{"formula": "OH-terminated amorphous HfO2 (6.7 OH nm⁻²)", "case": "full inhibitor layer of (dimethylamino)dimethyl(3,3,3-trifluoropropyl)silane (bound by SiMe2(C2H4CF3)(NMe2) + H* → SiC5H10F3* + C2H7N), lateral cell area 1.19 nm², 1.7 molecules per square nanometre", "xc": "r²SCAN+rVV10", "remark": "this method missed its lab check on layers' densities and losses; one patch of a glass that a learned potential made", "mean reaction energy per molecule [eV]": -1.34}